Nb4SiC5 (space group #160)
functional: optB88-vdW
near-Fermi-level density of states (DOS, window half-width ≈ 0.2 eV): 0.664 states/eV per atom

CsTcI6 (space group #166)
functional: PBEsol
near-Fermi-level density of states (DOS, window half-width ≈ 0.2 eV): 1.420 states/eV per atom

Sr4Ag3Sn (space group #25), +3% biaxial strain in the (001) plane, other dimensions held
functional: TM
near-Fermi-level density of states (DOS, window half-width ≈ 0.2 eV): 0.741 states/eV per atom

Sr2Pt3ZnSb4 (space group #115)
functional: r²SCAN
near-Fermi-level density of states (DOS, window half-width ≈ 0.2 eV): 0.286 states/eV per atom

MgAuAs (space group #194)
functional: v2-sregTM
remark: doubtful
near-Fermi-level density of states (DOS, window half-width ≈ 0.2 eV): 0.248 states/eV per atom

TaNb2W4Ti (space group #166)
functional: HSE12s
near-Fermi-level density of states (DOS, window half-width ≈ 0.2 eV): 0.717 states/eV per atom

1T-TaS2 (space group #164), +2% uniaxial strain along [11-20]
functional: HSE06+D3(BJ)
near-Fermi-level density of states (DOS, window half-width ≈ 0.2 eV): 0.409 states/eV per atom
⟨vF⟩: 6.764 10⁵ m/s

VTaSiC3 (space group #156), +1% uniaxial strain along [1-100]
functional: v2-sregTM
near-Fermi-level density of states (DOS, window half-width ≈ 0.2 eV): 0.463 states/eV per atom

awaruite (Ni3Fe), +4.5% biaxial strain in the (111) plane
functional: LDA
near-Fermi-level density of states (DOS, window half-width ≈ 0.2 eV): 0.798 states/eV per atom
spin polarisation near the Fermi level: -60.72 %
largest local spin magnetic moment μ_spin: 2.825 μ_B
experiment: unstrained Fe0.25Ni0.75 (Pm-3m): ordered moment 3.1 μB (single crystal, for Fe, 300 K, atomically ordered, neutron scattering)

MgTiCdGa (space group Pmmm), -0.5% biaxial strain in the (010) plane
functional: r²SCAN
near-Fermi-level density of states (DOS, window half-width ≈ 0.2 eV): 0.449 states/eV per atom
⟨vF⟩: 4.490 10⁵ m/s
total energy per atom referenced to zero strain: 0.620 meV/atom
mean in-plane normal stress in the tension-positive convention: -0.848 GPa

Ti3Au (space group #123), on the lattice of Zr3Au
functional: r2SCAN+rVV10
near-Fermi-level density of states (DOS, window half-width ≈ 0.2 eV): 1.292 states/eV per atom
⟨vF⟩: 1.722 10⁵ m/s

TiNiCo2 (space group P4/mmm), on the lattice of TiRhCo2
functional: PBEsol
near-Fermi-level density of states (DOS, window half-width ≈ 0.2 eV): 0.890 states/eV per atom
⟨vF⟩: 2.361 10⁵ m/s
spin polarisation near the Fermi level: -75.08 %
VRH shear modulus G: 88.33 GPa
polycrystalline Young's modulus (Hill): 223.7 GPa
single-crystal elastic constant C11: 237.1 GPa

Ca2Rh (space group #139)
functional: r²SCAN
near-Fermi-level density of states (DOS, window half-width ≈ 0.2 eV): 0.502 states/eV per atom
total energy with respect to the Fm-3m structure: -76.15 meV/atom

IrRh2Fe3Co2 (space group #69)
functional: PBEsol
near-Fermi-level density of states (DOS, window half-width ≈ 0.2 eV): 1.347 states/eV per atom
spin polarisation near the Fermi level: 7.74 %
largest local spin magnetic moment μ_spin: 2.669 μ_B

Pb2GeSiP4 (space group #82), on the lattice of Hg2GeSiP4
functional: optB88-vdW
near-Fermi-level density of states (DOS, window half-width ≈ 0.2 eV): 0.261 states/eV per atom

A15 V3Pt (space group #223), +2% biaxial strain in the (001) plane, other dimensions held
functional: r²SCAN
near-Fermi-level density of states (DOS, window half-width ≈ 0.2 eV): 1.414 states/eV per atom
total energy per atom referenced to zero strain: 18.16 meV/atom
mean in-plane normal stress in the tension-positive convention: 10.32 GPa